Compound; Symmetry; Theory; Mean atomic volume [Å³ per atom]
La2Mn2In; P4/mbm; PBE; 24.8